Simulation summary

Formula; Symmetry; System; Theory; Remark; Result
Mo4MnGaSe8; F-43m; (111) plane strained biaxially by -2%; DFT (PBEsol); -; "N(E) within ~0.4 eV of EF 0.453 states/eV per atom; near-EF spin polarization -71.34 %; largest atomic spin magnetic moment 2.661 μB; ΔE vs. the undeformed cell 6.887 meV per atom; average in-plane stress (σxx + σyy)/2 (tensile > 0) -2.767 GPa"
Sc8BiSbTe6; Fmm2; -; r2SCAN meta-GGA; -; N(E) within ~0.4 eV of EF 0.602 states/eV per atom
GeC2P4; Pn-3m; -; LAK; -; N(E) within ~0.4 eV of EF 0.906 states/eV per atom
HfZr5Se6; P-62m; -; r2SCAN meta-GGA; -; "N(E) within ~0.4 eV of EF 0.408 states/eV per atom; G_VRH 42.01 GPa; VRH-averaged elastic modulus E 111.1 GPa; single-crystal elastic constant C11 141.9 GPa; single-crystal elastic constant C12 93.96 GPa; single-crystal elastic constant C13 69.17 GPa"
BaPb3; R-3m; (0001) plane strained biaxially by +1.6%; DFT (PBEsol); -; "N(E) within ~0.4 eV of EF 0.501 states/eV per atom; ΔE vs. the undeformed cell 3.214 meV per atom; average in-plane stress (σxx + σyy)/2 (tensile > 0) 0.998 GPa"
MgV2ZrO6; R3; ferromagnetic (0001) sheets with alternating magnetization; TASK; doubtful: the run may have ended in a false, metastable or unconverged electronic or spin state; "N(E) within ~0.4 eV of EF 0.608 states/eV per atom; near-EF spin polarization 25.20 %; largest atomic spin magnetic moment 1.944 μB"
Hf3Ta4TiSi4; Amm2; (001) plane strained biaxially by +2%; r2SCAN meta-GGA; -; "N(E) within ~0.4 eV of EF 0.511 states/eV per atom; ΔE vs. the undeformed cell 14.85 meV per atom; average in-plane stress (σxx + σyy)/2 (tensile > 0) 6.850 GPa"
HfCoSi; Pnma; -1.2% biaxial strain in the (001) plane; r2SCAN meta-GGA; -; "N(E) within ~0.4 eV of EF 0.640 states/eV per atom; ΔE vs. the undeformed cell 4.301 meV per atom; average in-plane stress (σxx + σyy)/2 (tensile > 0) -3.932 GPa"